Calculations on a single Ru adatom at a close-packed step of Mo(110) with transition-state theory on r2SCAN+rVV10 (remark: this method missed its lab check on barriers; the slab's magnetism may be an artefact; the prefactor is assumed, and may be tenfold off) yield an exchange-mediated step-descent rate per path, 25 °C of 4.6e-05 s⁻¹, an exchange-mediated step-descent rate per path, 100 °C of 0.10 s⁻¹, an exchange-mediated step-descent rate per path, 250 °C of 660 s⁻¹ and an exchange-mediated step-descent rate per path, 400 °C of 86000 s⁻¹.